Simulation summary

DFT (PBEsol) gives V$_\text{Y}^{0}$ in Ba$_3$YSb$_3$ (C2/c) (28 atoms/cell) a computed maximum bandgap in the neighbourhood of the Fermi energy of 0.372 eV and a computed gap between the highest occupied and lowest unoccupied levels of 0.000 eV.
DD-r2SCANH predicts that CaTiF$_6$ (calcium hexafluorotitanate) (C2/m) has a computed maximum bandgap in the neighbourhood of the Fermi energy of 11.11 eV and a computed gap between the highest occupied and lowest unoccupied levels of 11.11 eV.
RS-DDH predicts that Li$_\text{Si}$ in thortveitite (scandium disilicate) (substituted fraction x = 1/6) has a computed maximum bandgap in the neighbourhood of the Fermi energy of 3.450 eV, a computed gap between the highest occupied and lowest unoccupied levels of 2.773 eV, a M$_{tot}$ per cell of 3 μ_B and a largest local magnetic moment (spin contribution) of 0.683 μ_B.
HSE06+SOC predicts that LiCl (lithium chloride) (P6$_3$/mmc) has a computed maximum bandgap in the neighbourhood of the Fermi energy of 7.935 eV and a computed gap between the highest occupied and lowest unoccupied levels of 7.935 eV. In the lab, LiCl (Fm-3m) shows a band gap of 9.33 eV.